| crystal | symmetry | case | method | remark | result |
|---|---|---|---|---|---|
| CsPbAs | Cm | K substituting for Cs, 1 in 12 | r²SCAN | - | theoretical largest gap near EF 0.630 eV; theoretical energy gap between occupied and unoccupied states 0.630 eV |
| La₅Ru₂Ga | No. 69 | substitutional Zn impurity at the Ga site (ZnGa), 1 in 4 | rev-vdW-DF2 | doubtful: it includes the strain energy of another functional's geometry | energy of substitution 0.58 eV |